Calculated properties

A neutral O vacancy in Mn2O3 [Ia-3] (40-atom cell) was studied in PBEsol, where its M_tot per cell equals 64 μB and its maximum spin magnetic moment on a single atom equals 3.588 μB. CaAu3Zn3 intermetallic [P63/m, #176] was studied in PET-OMat-S (machine-learned potential) (remark: without LO-TO splitting), where its highest optical phonon frequency at Γ equals 198 cm-1. Te substituting for Se (next to 2 Mo and 1 Sn) in a sheet of SnMoSe4 (1 in 24) was studied in PBEsol (remark: doubtful), where its E_vac − E_F equals 5.27 eV. Within HSE06, Sb substituting for Te in K2Li2SeTe [P4mm] (1 in 4) is found to have a computed width of the largest electronic gap close to E_F of 1.974 eV, a computed energy separation between the highest filled and lowest empty states of 0.000 eV, a M_tot per cell of 1 μB and a maximum spin magnetic moment on a single atom of 0.462 μB. Within mBEEF, a substitutional Ag impurity at the Mg site (AgMg) (next to 6 Mg and 8 Y) in Mg3Y4Ga intermetallic [P4/mmm, #123] (1 in every 12 substituted) is found to have an electronic density of states near the Fermi level (within about 0.4 eV) of 0.803 states/eV per atom. The (110) face of CaScZnGa intermetallic [F-43m, #216] (12.2-Å-thick slab) was studied in PBEsol, where its E_vac − E_F equals 3.42 eV. Hf5W intermetallic [Cmmm, #65] was studied in HISS, where its electronic density of states near the Fermi level (within about 0.4 eV) equals 0.692 states/eV per atom. Within r2SCAN, Pd2CoNiSb8 [P-1] is found to have a volume per atom of 21.7 Å³ per atom.